First-principles data

Q: What does PBEsol ΔSCF on r2SCAN+rVV10 geometries give for a surface Si atom (bonded to 3 Si, and to Si of the adsorbate; 1.0 Å below the adsorbate-free surface's top heavy atom) beside reacted SiMe3Cl (split into C3H9Si (on Si) and Cl (on Si)) on adsorbate-free Si(111) (2×2) surface with adatoms and rest atoms (0.65 nm⁻² coverage) (remark: its lab check passed, but had no case like this; the real surface's full reconstruction is left out; other products may be lower)?
A: The binding energy E_b of the silicon 2p3/2 level with respect to the vacuum level of the surface without adsorbates (calibrated to one measured line) is 104.08 eV and the Si 2p3/2 core-level shift with respect to the substrate line is -0.15 eV.